When near-interface oxygen vacancy in a-Al2O3/a-InGa3Zn2O8 (2.6 Å from interface 1 in a-InGa3Zn2O8, coordinated by 1 Ga and 2 Zn) is calculated with DFT-HSE06 (remark: one site in one model; one charge is only metastable; the glass itself may hold the carrier; includes a wider rearrangement of the stack; not converged with the cell's size; a lower structure may be missing; this method missed its lab check; includes rebonding), the vertical charge transition level above the VBM of amorphous InGa3Zn2O8 (charge +1 → +2) is 1.00 eV, the reorganization energy in the final charge state, q = +1 → +2 is 2.22 eV and the mass-weighted displacement ΔQ between charge states +2 and +1 is 18.3 amu^½ Å.
When interstitial H near the interface of amorphous HfO2 on amorphous InGa3Zn2O8 (3.3 Å into the amorphous InGa3Zn2O8 from interface 2, bonded to 1 O at charge +1, bonded to 1 O at charge -1) is calculated with DFT-HSE06 (remark: one site in one model; one charge is only metastable; includes a wider rearrangement of the stack; the H stays a proton, with its electrons on the stack's own atoms; not converged with the cell's size; a charge may be bound only by the small cell; its depth differs with its charge; this method missed its lab check; includes rebonding), the vertical charge transition level above the VBM of amorphous InGa3Zn2O8 (charge 0 → +1) is 2.36 eV, the reorganization energy in the final charge state, q = 0 → +1 is 2.02 eV and the mass-weighted displacement ΔQ between charge states +1 and 0 is 23.5 amu^½ Å.